Simulation summary

* LiPo₄Te₃ in #221: r²SCAN smallest eigenvalue of the plasma frequency tensor 9.27 eV, plasma frequency anisotropy ω_p,mid/ω_p,max along the principal axes 1, solar absorptivity of a planar surface 5 %, light transmittance τ_v of a layer of thickness 10 nm under daylight illumination 42 %, Q_LSP (−ε′/ε″) at 633 nm 7.87, reflectance at 633 nm 95 %
* RhPtAgO₄ in #10: HSE calculated smallest valence-to-conduction band separation at the same k-point 2.98 eV
* ZnSb₂ in #141: Boltzmann equation in r2SCAN (remark: without scattering by electrons; metallic, and in good metals electrons carry most of the heat; the lattice part leaves out scattering by electrons, so may be too high) ratio of κ_L in the most conductive direction to that in the least conductive at 300 K (Boltzmann transport, r²SCAN) 1.61, κ_lat along the lowest-conductivity axis (T = 300 K, BTE, r²SCAN) 9.62 W/m-K, isotropic average of the lattice thermal conductivity tensor at 300 K (Boltzmann transport, r2SCAN meta-GGA) 13.56 W/m-K
* MoNbTaSi₆ in #151: r²SCAN theoretical density 7.05 g cm⁻³, energy relative to competing phases 31 meV/atom, atomization energy per atom 5.78 eV atom⁻¹, density of states at the Fermi energy 0.32 per eV per atom
* W2Se3S in P-6m2: HSE calculated smallest valence-to-conduction band separation at the same k-point 1.04 eV
* (202̄1) In₃Ca₉O₂ surface in #164: r²SCAN surface energy σ 0.75 J/m²
* Cd₅MgCa₂BaAsP₅ in #8: r2SCAN, averaged at 300 K, over all directions average hole effective mass 0.47 m0
* Cu5Zn4Al in R-3m, start: r²SCAN: G0W0 from r2SCAN inelastic lifetime τ of 2 eV electrons in the G0W0 approximation 26.5 fs, G₀W₀ IMFP for 2 eV electrons 27.1 nm, quasihole lifetime at 2 eV from one-shot GW 15.8 fs, inelastic mean free path (IMFP) of 2 eV holes from G₀W₀ 11.0 nm, G₀W₀ IMFP for 5 eV electrons 5.0 nm
* HfSnS3 in Pnma, (101) surface: r2SCAN+rVV10 surface energy σ 0.29 J/m²
* Sn₂NaRbSb₂ in #156: r2SCAN+rVV10 compression modulus 26 GPa
* delafossite CuScO2 in R-3m, temperature: 300, mass of: Sc, mass: 114.8: Boltzmann equation in r2SCAN, with Sc's mass set to 114.8 average lattice thermal conductivity at 300 K (BTE, r2SCAN) with the atomic mass of one element changed 20.74 W/m-K, maximum directional κ_L at 300 K from the r2SCAN phonon Boltzmann transport equation with one element's mass modified 26.29 W/m-K, lowest directional κ_L at 300 K (r2SCAN, phonon BTE, mass of one element altered) 17.97 W/m-K, r2SCAN-BTE phonon thermal conductivity anisotropy factor (highest/lowest direction) at 300 K after changing the atomic mass of one element 1.46, isotopically pure average lattice thermal conductivity at 300 K (r2SCAN, BTE, one element's mass changed) 20.99 W/m-K, mean fractional linewidth ⟨Γ/ω⟩ at T = 300 K from the phonon BTE (r2SCAN, one element assigned a different mass) 1.89 %
* CdZnSn2As4 in I-4, (121) surface: r2SCAN+rVV10 surface energy σ 0.75 J/m²
* BeMnB₂O₆ in #148: r2SCAN+U compression modulus 197 GPa
* ThFeCoSi2 in I-4m2: GGA-PBEsol theoretical density 8.80 g cm⁻³, energy relative to competing phases -5 meV/atom, density of states at the Fermi energy 0.50 per eV per atom
* ordered Cd₀.₇₅Zn₀.₂₅S in #215, temperature: 300: Boltzmann equation in PET-MAD, on a structure that the potential relaxed and DFT didn't orientationally averaged κ_ph at T = 300 K from the BTE with MLIP force constants 10.04 W/m-K, highest principal lattice thermal conductivity at 300 K from the Peierls–Boltzmann equation with a machine-learned force field 10.04 W/m-K, lowest principal lattice thermal conductivity (LTC) at 300 K from a phonon BTE calculation with a machine learning potential (MLP) 10.04 W/m-K, MLIP-based Boltzmann-transport lattice thermal conductivity anisotropy (highest/lowest direction) at 300 K 1.00, average isotopically pure lattice thermal conductivity at 300 K (BTE, machine-learning potential) 10.50 W/m-K, average fractional linewidth Γ/ω at T = 300 K from the phonon BTE with an ML potential 0.89 %
* SrPt2Ge2 in I4/mmm, (103) surface: r²SCAN surface energy σ 0.70 J/m²